First-principles data

TaVSi2As2 in P4mm, W substituting for V, 1 in 4 by HISS → density of states within about 0.4 eV of the Fermi level 0.161 states/eV per atom
rhombohedral ordered Hf<sub>0.25</sub>Zr<sub>0.25</sub>Ti<sub>0.5</sub>N in R-3m, no. 166, (11-20) face, 6.2 Å thick layer by BLYP → work function 2.44 eV
hexagonal iron tetraboride in P6<sub>3</sub>/mmc, no. 194, (10-10) face, 9.9 Å thick layer by PBEsol → density of states within about 0.2 eV of the Fermi level 0.355 states/eV per atom, spin polarisation near the Fermi level 9.31 %, largest spin moment on one atom 1.116 μB
tetragonal francium platinum hydride Fr<sub>2</sub>PtH<sub>2</sub> in I4/mmm, no. 139, (100) face, 4.4 Å thick layer by HSE06 → electron affinity 1.04 eV
Sc5Co4Pd in P4/mmm by PBEsol → lowest optical phonon at the zone centre (negative if imaginary) 57.75 cm⁻¹
tetragonal Ag-In-Bi compound Ag<sub>15</sub>In<sub>4</sub>Bi in P4/mmm, no. 123, neutral Ag vacancy (VAg) (site 3 of 6), 40-atom host supercell, chemical potentials taken from the elemental phases by r²SCAN+SOC (remark: doubtful: it includes the strain energy of another functional's geometry) → defect formation energy 0.59 eV
trigonal lanthanum aluminum germanide LaAlGe<sub>2</sub> in P-3m1, no. 164 by r²SCAN → volume 23.0 Å³/atom
Sc3RhCo2 in P4/mmm by vdW-DF (remark: doubtful) → density of states within about 0.2 eV of the Fermi level 0.409 states/eV per atom